- Al$_{3}$GaO$_{6}$ [R3]: DFT (PBEsol) cell volume per atom 8.8 Å^3/atom
- CoIrNi$_{6}$Ge$_{4}$Si$_{4}$ [Pm]: PET-OMat-S (machine-learned potential) polycrystalline shear wave velocity 2.829 km/s, Debye temperature from elastic constants 399.4 K
- gallium phosphide (GaP), slab model of the (110) surface, roughly 10 Å in thickness, outermost P sites occupied by Sb: PBE+D4 workfunction 4.02 eV
- LiInSe2 [Pna21], (010) surface, 4.3 Å film: DFT (PBE) average distance from each atom to its closest neighbor 2.503 Å, extent of the slab's atomic coordinates along the surface normal 2.730 Å, closest atom–atom distance 2.471 Å
- Cd$_{3}$ZnSe$_{2}$Te$_{2}$ [Cm], (010) face, 8.9 Å thick film: rSCAN electron affinity 4.04 eV
- rocksalt hafnium carbide, (001) face, 4.7 Å thick film: MACE-MPA-0 (machine-learned potential) surface energy per unit area 1.99 J/m2; vs lab value: HfC (phase not stated): mean surface energy 2.13 J/m² (1723 K, multiphase equilibrium)
- Sn$_{3}$Si$_{4}$ [Cm], neutral interstitial O, Si-rich environment, 42 atoms per supercell: SevenNet-l3i5 (machine-learned potential) ΔE$_{f}$ -3.06 eV
- NbReSi4 [C2/m], (100) surface, 15.8 Å film: DFT (PBEsol) (remark: doubtful: it includes the strain energy of another functional's geometry) surface energy per unit area 2.38 J/m2
- Al6SbAs5 [P31m], (10-10) surface, 12.2 Å film: DFT (PBE) valence band maximum below the vacuum level 5.11 eV
- MoRu [P-6m2]: r2SCAN+rVV10 electronic DOS in a window of about ±0.4 eV centered on the Fermi energy 0.886 states/eV per atom
- hexagonal yttria [P-3m1], (11-20) face, 5.5 Å thick film: HSE06@PBE calculated smallest direct gap 3.747 eV; vs lab value: bulk Y2O3 (cubic, Ia-3): band gap 5.6 eV
- rhombohedral cesium germanium trichloride: HSE06@PBE calculated band gap 2.68 eV
- CoCuAl$_{2}$ [Pmn2$_{1}$], (100) face, 6.2 Å thick film: DFT (PBE) (remark: doubtful: it includes the strain energy of another functional's geometry) surface energy per unit area 1.35 J/m2
- Zr$_{2}$CoNiIn [Cmmm]: DFT (PBEsol) lattice parameter a 10.07 Å, lattice constant b 10.16 Å, lattice constant c 3.239 Å, density 8.315 g cm⁻³, average distance from each atom to its closest neighbor 2.626 Å, average distance from Ni to its 9 nearest neighbors 2.704 Å
- Bi$_{4}$S$_{3}$Se$_{3}$ [C2/m]: PBE+D3 (remark: doubtful: the gap is so narrow that the bands may be inverted) m$_{e}$* 0.16 m_0
- Zr$_{2}$TiSiO$_{8}$ [I-4m2], Sb on the Ti site, sublattice concentration 1/4: DFT (PBE) lattice parameter a 6.779 Å, lattice constant c 6.300 Å, average distance from the dopant site to its 4 nearest neighbors 1.971 Å, volume change per atom 1.502 %
- Ti2SiO6 [C2]: SevenNet-0 (machine-learned potential) enthalpy of formation -2.98 eV atom⁻¹
- Al$_{2}$PAs [R3m], (11-20) face, 9.9 Å thick film: HSEsol electron affinity 4.48 eV
- MgZnO$_{2}$ [Cm], (010) face, 5.0 Å thick film: MACE-MPA-0+D3(BJ) (machine-learned potential) surface energy per unit area 1.50 J/m2
- CdZnSSe [R3m]: DFT (PBE) lattice parameter a 4.095 Å, lattice constant c 20.47 Å, density 4.840 g cm⁻³, average distance from each atom to its closest neighbor 2.485 Å, closest atom–atom distance 2.458 Å
- cadmium chloride (CdCl$_{2}$) [R-3m], two-dimensional (2D) nanosheet, 2-layer-thick film: r2SCAN+D4 electron affinity 3.88 eV
- ScNbC$_{2}$ [R-3m], neutral Sc on the Nb site, periodic cell with 28 atoms: DFT (PBEsol) average outward breathing displacement of the defect's nearest neighbours 0.052 Å, max. displacement of host atoms 0.057 Å
- Li$_{4}$CaMgSi$_{2}$ [R3m], (11-20) face, 11.2 Å thick film: DFT (PBEsol) average distance from each atom to its closest neighbor 2.615 Å, extent of the slab's atomic coordinates along the surface normal 9.482 Å, closest atom–atom distance 2.416 Å
- Sc$_{2}$AlInSi$_{4}$O$_{14}$ [C2]: DFT (r2SCAN) enthalpy of formation -3.06 eV atom⁻¹